Simulation summary

RuO$_{4}$ adsorbed on aminated monoclinic HfO$_{2}$(001), with 3.8 bridging NH$_{2}$ and 3.8 bridging OH per nm², coverage 0.95 per nm², intact | r²SCAN+rVV10 (remark: the surface is metastable, as it has a lower form) | surface deformation energy 0.10 eV | E$_{def}$(adsorbate) 0.03 eV | interaction energy of the deformed adsorbate and surface -0.91 eV | nonlocal dispersion contribution to the adsorption energy -0.33 eV | change in vibrational zero-point energy (ZPE) due to adsorption 0.01 eV | highest harmonic wavenumber of the adsorbate 973 cm^-1
alpha-quartz SiO$_{2}$, point defect $\mathrm{B_{i}}$, net spin 1 μB at charge +2 and 0 μB at charge +1, in a metastable form at charge +1 | DFT-r2SCAN (remark: one charge is never the lowest (negative U); such energies were too low in their lab check) | E$_{em}$^vert (e⁻ capture, initial q = +2) 1.45 eV | Franck-Condon photoionization energy for hole release from charge +2 5.15 eV
Ir [Fm-3m], randomly placed Pt atoms on Ir sites, 5.8 per 100 lattice sites | r²SCAN on PBEsol geometries | approximate Ir share of the projected DOS at the Fermi level 95 % | approximate Pt share of the projected DOS at the Fermi level 5 %
Al/Ru-terminated RuAl(110) with adsorbed CCHCC | RPBE//rev-vdW-DF2 (remark: the same calculation in rev-vdW-DF2 missed its lab check) | reaction energy of formation from gaseous CH$_{4}$ and gaseous H$_{2}$ 6.48 eV
InGaZnO$_{4}$ [P2/m, #10], ($\mathrm{Zn_{Ga}}$–$\mathrm{Ga_{Zn}}$) defect complex, with its cations ordered, net spin 1 μB at charge +1 and 0 μB at charge 0, in a metastable form at charge +1 | HISS + one-dimensional multiphonon theory with HSE06 coupling (remark: from an extrapolated curve; such values missed their lab check badly, and real capture can be far faster) | hole-capture cross section of the 0 charge state at 300 K, direct multiphonon process 3.5e-15 cm²
Cu [Fm$\bar{3}$m, #225], cleavage through a sheet of Li on Cu sites in the (100) plane, 3.92 Li per nm² or 1 per 4 primitive cells of the plane, neutral cell, cut between atomic planes 1.79 Å apart | r²SCAN+rVV10 on r²SCAN geometries (remark: the same calculation in r2SCAN missed its lab check) | relaxed ΔW$_{sep}$ per Li atom (bulk-to-surface E$_{seg}$, negative if embrittling) -0.74 eV | relative change in relaxed work of separation with respect to the pure crystal -11.5 %
coherently strained Si on Si$_{0.75}$Ge$_{0.25}$(001), interstitial H (charge +1; 8.2 Å into the Si0.75Ge0.25 from the interface; nearest its centre are H at 0.0 Å, Si at 1.6 Å and Si at 1.6 Å) in a stack | PBEsol on HSE06 geometries (remark: atoms' shifts narrowly missed their lab check; one small model of the interface) | Ge 2p ΔBE due to the defect (initial state, single atom, r = 4.0 Å from the defect centre) 0.26 eV | Si 2p ΔBE due to the defect (initial state, single atom, r = 4.1 Å from the defect centre) 0.25 eV | Ge 2p ΔBE due to the defect (initial state, single atom, r = 4.1 Å from the defect centre) 0.25 eV
amorphous Ga-Zn oxide (Ga:Zn = 1:1), Zn atom (with a share of the trapped electrons; neighbours O at 1.92, 2.05 and 2.29 Å; nearest metal Ga at 2.33 Å; 4.18 Å from the defect) at interstitial H (charge -1; as a hydroxyl; nearest metals Zn at 2.4 Å, Zn at 2.4 Å, Zn at 2.5 Å, Zn at 2.6 Å and Ga at 2.7 Å) | HSE06 ΔSCF on r²SCAN geometries (remark: not checked against measurements; a learned potential made the glass; metals trap two of the electrons; includes a lasting rearrangement of the glass; without the cell's charged background, about 0.2 eV higher per unit of positive charge) | zinc 2p core-level binding energy minus its mean value in the film without defects -0.19 eV